Calculated properties

| Crystal | Theory | Remark | Result |
|---|---|---|---|
| amorphous Si59Al35Zn6 oxide | r²SCAN+rVV10 | a learned potential made the glass | mass per unit volume 2.640 g/cm³; modulus of elasticity 83.9 GPa; mean cation coordination number 4.07; average nearest-neighbor bond length 1.701 Å; energy of formation -2.95 eV atom⁻¹ |
| amorphous Ga12Sb7Te81 | r²SCAN+rVV10 | a learned potential made the glass | mass per unit volume 5.650 g/cm³; modulus of elasticity 21.7 GPa; ⟨CN⟩ 2.62; average nearest-neighbor bond length 2.787 Å; energy of formation -0.0281 eV atom⁻¹ |